Simulation summary

At the BEEF-vdW level, Ca2MgNi2 [Immm] shows a density of states within about 0.2 eV of the Fermi level of 0.507 states/eV per atom.

According to GGA-PBEsol, TiVMoRu [F-43m] has a density of states within about 0.2 eV of the Fermi level of 0.725 states/eV per atom, a mean Fermi velocity of 4.319 10⁵ m/s, a shear modulus (Hill average) of 99.12 GPa, a Young's modulus (Hill average) of 260.9 GPa, an elastic constant C11 of 422.4 GPa and an elastic constant C12 of 143.1 GPa.

According to r2SCAN+SOC, Zr3Pt2RuZn3 [P-62m] has a density of states within about 0.2 eV of the Fermi level of 0.694 states/eV per atom.

According to GGA-PBEsol, BaZnGa [Imm2] has a density of states within about 0.2 eV of the Fermi level of 0.627 states/eV per atom, a shear modulus (Hill average) of 17.71 GPa, a Young's modulus (Hill average) of 44.79 GPa, a Drude plasma energy (mean over directions) of 3.071 eV, a resistivity times mean free path, ρλ (mean over directions) of 22.23 10⁻¹⁶ Ω m² and a Poisson's ratio (Hill average) of 0.264.